Simulation summary

- hexagonal intermetallic NbIrCo [P6₃/mmc, hexagonal]: r²SCAN+rVV10 calculated band gap 0.00 eV
- tetragonal CrMoO₆ (chromium molybdenum oxide) [P4/mmm, tetragonal], 7.5 GPa: r²SCAN+rVV10 density of states within about 0.2 eV of the Fermi level 0.431 states/eV per atom
- tetragonal intermetallic BaLi₄Y₄ [I4/mmm, tetragonal]: GGA-PBEsol formation energy 0.29 eV per atom
- Ag3Rh3Ir6Al4 [Cm]: GGA-PBEsol volume 14.4 Å³ per atom
- Ga3AlN2As2 [Pm], -2% biaxial strain in the (001) plane: vdW-DF-cx density of states within about 0.2 eV of the Fermi level 0.048 states/eV per atom
- monoclinic As₃SbSe₆ [P2₁/m, monoclinic], uniaxial [100] strain of -1.6%: HSE06+D3 volume 25.3 Å³ per atom
- monoclinic MgBi₂O₄ (magnesium bismuth oxide) [C2/m, monoclinic], cell parameters taken from CdBi₂O₄: r²SCAN+rVV10 (remark: doubtful) electron effective mass 0.56 electron masses
- rhombohedral intermetallic Ta₃W₅ [R32, rhombohedral]: GGA-PBEsol formation energy 0.04 eV per atom
- rhombohedral Y₃AlO₆ (yttrium aluminum oxide) [R3, rhombohedral], 9 GPa: r²SCAN volume 11.9 Å³ per atom
- Ga2AlP3 [Cm]: r²SCAN volume 20.3 Å³ per atom
- monoclinic Mg₂ZnHg₃O₆ (magnesium zinc mercury oxide) [C2/m, monoclinic]: HSE06 calculated smallest direct gap 3.146 eV, hole mass (harmonic mean over directions) 1.624 m_e
- Hf2RuPdAs2 [I-42d]: r²SCAN electron effective mass 0.18 electron masses
- rhombohedral intermetallic Ag₄In [R3̄m, rhombohedral]: GGA-PBEsol calculated band gap 0.00 eV
- delafossite CuInO2 [R-3m]: HLE16 (remark: doubtful) hole mass (harmonic mean over directions) 3.586 m_e
- Heusler Co₂FeGa: r²SCAN elastic constant C12 161.6 GPa, elastic constant C44 152.4 GPa, largest spin moment on one atom 2.960 μB, Poisson's ratio (Hill average) 0.278, longitudinal speed of sound in a polycrystal 6.208 km/s, transverse speed of sound in a polycrystal 3.442 km/s
- tetragonal SmFe₂C₂ (samarium iron carbide) [I4/mmm, tetragonal]: r²SCAN (remark: doubtful) largest spin moment on one atom 5.318 μB
- rhombohedral ZrNb₃Se₈ (zirconium niobium selenide) [R3̄m, rhombohedral]: HSE06 calculated band gap 0.00 eV
- RbKPb2P2 [P3m1]: MGGAC electron effective mass 0.17 electron masses
- Ru4Pd5 [I4/mmm]: GGA-PBEsol (remark: without LO-TO splitting) highest zone-center phonon 282 cm⁻¹
- monoclinic intermetallic Co₄PtNi₃ [C2/m, monoclinic], (100) in-plane biaxial strain of -0.75%: GGA-PBEsol volume 11.0 Å³ per atom
- cubic intermetallic CoCu₄In [F4̄3m, cubic], (001) in-plane biaxial strain of +1.6%: GGA-PBEsol magnetic moment 0.19 μB per atom
- tetragonal AgLa₄Ni₈PdSb₆ [I4̄2m, tetragonal]: SevenNet-0 (machine-learned potential) volume 19.8 Å³ per atom
- trigonal intermetallic PdAu₂In [P3m1, trigonal], uniaxial [112̄0] strain of -2.25%: r²SCAN volume 18.2 Å³ per atom
- rhombohedral PtP (platinum phosphide) [R3̄m, rhombohedral]: RPA@r²SCAN formation energy -0.17 eV per atom